First-principles data

Compound; Case; Functional; Remark; Result
reaction Si3H8* → SiH3SiHSiH3* + H* on Si-terminated MnP-type RhSi(011) (axes b < a < c) precovered with 4.4 PF3 per nm²; in-plane cell area 1.58 nm²; rev-vdW-DF2; "this method missed its lab check on clean surfaces' barriers; an adsorbed state may be short-lived"; reverse activation barrier from the separately adsorbed products 0.37 eV
decomposition of surface-bound Si2H6 to surface-bound SiH3SiH2 and H on Mo(321) with 5.4 coadsorbed Si atoms per nm²; in-plane cell area 1.11 nm²; optB88-vdW//rev-vdW-DF2; "the same calculation in rev-vdW-DF2 missed its lab check on clean surfaces' barriers; a bond is so stretched that an adsorbate may be little more than its pieces"; reverse activation barrier from the separately adsorbed products 0.86 eV
SiH4* + Cl* → SiH3* + HCl* on Rh(211) (5.6 Cl/nm² precoverage); in-plane cell area 1.07 nm²; optB88-vdW//rev-vdW-DF2; "the same calculation in rev-vdW-DF2 missed its lab check on clean surfaces' barriers; an adsorbed state may be short-lived; only an estimate, as no saddle converged"; reverse activation barrier from the separately adsorbed products 1.88 eV
cleavage of SiH2Cl2* into SiHCl2* and H* on the (100) face of Co/Si-terminated CoSi predosed with 0.6 iPr-dad per square nanometre; 1.56 nm² cell, iPr-dad: 1,4-diisopropyl-1,4-diazabutadiene; optB88-vdW//rev-vdW-DF2; the same calculation in rev-vdW-DF2 missed its lab check on clean surfaces' barriers; "reverse activation barrier from the separately adsorbed products 0.28 eV; apparent activation barrier, referenced to the gas-phase reactant -1.57 eV"